## Sr<sub>2</sub>Bi<sub>2</sub>O<sub>4</sub>Se [I4/mmm]
r²SCAN+rVV10 results
calculated density: 6.92 g/cm³
decomposition energy (negative if stable): 57 meV/atom
cohesive energy per atom: 4.53 eV atom⁻¹
DOS at the Fermi level: 0.16 per eV per atom